Computed values

compound & space group & case & functional & remark & result \\
\hline
EuGe2-type BaSi₂ & - & +5.4% shear strain between [0001] and [1-100] & PET-MAD-S 1.6 (machine-learned potential) & - & strain energy 11.38 meV/atom; σ_shear 2.539 GPa \\
ZnTiF₆ & Fm-3m & - & r2SCAN & without LO-TO splitting & top zone-centre optical mode 682 cm⁻¹ \\
TaMnCoAl & F-43m & at 1.5 GPa & WC & doubtful: the gap is so narrow that the bands may be crossed or inverted & calculated direct band gap 0.131 eV \\
FeWB4 & Immm & - & PBEsol+DMFT & - & largest persistent d-electron local moment in the paramagnet 1.282 Bohr magnetons; maximum equal-time d-shell moment 2.091 Bohr magnetons; quasiparticle mass renormalization 2.232 \\
TaCoRh₂ & P4/mmm & - & HSE06 & - & volume 13.4 A^3/atom \\
IrPdNi₂Si₂ & P4mm & - & SevenNet-l3i5 (machine-learned potential) & without LO-TO splitting & top zone-centre optical mode 423 cm⁻¹ \\
K₂V₂Br₅Cl & Amm2 & on the lattice of Rb2V2Br5Cl & PBEsol & - & total magnetic moment per atom 0.60 μB/atom \\
rutile SnO₂ & - & -0.75% biaxial strain in the (100) plane & PET-MAD-S 1.6 (machine-learned potential) & - & minimum optical phonon frequency ω_min at the Γ point (imaginary modes negative) 100.2 cm⁻¹ \\